First-principles data

non-crystalline As₄₁Te₅₉ / r²SCAN+rVV10 (remark: a learned potential made the glass; this method failed its lab check; its conductivities tend to be low) / vibrational thermal conductivity at 100 K in the Allen–Feldman model: 0.122 W/mK / vibrational thermal conductivity at 150 K in the Allen–Feldman model: 0.126 W/mK / vibrational thermal conductivity at 200 K in the Allen–Feldman model: 0.128 W/mK / vibrational thermal conductivity at 250 K in the Allen–Feldman model: 0.129 W/mK / vibrational thermal conductivity at 400 K in the Allen–Feldman model: 0.129 W/mK / vibrational thermal conductivity at 500 K in the Allen–Feldman model: 0.130 W/mK
non-crystalline Si₀.₆₄Al₀.₃₆O₁.₆₁N₀.₁₄ / r²SCAN (remark: a learned potential made the glass) / ε_s: 5.666
amorphous Si39B35Al26 oxynitride with 38% N / r²SCAN with HSE06's shift (remark: a learned potential made the glass) / computed E_g (Tauc): 5.261 eV / refractive index at a wavelength of 633 nm: 1.706
non-crystalline Si₇₃C₂₇ (2.516 g/cc) / r²SCAN with HSE06's shift (remark: a learned potential made the glass; this method failed a lab check: refractive index) / refractive index at a wavelength of 633 nm: 3.835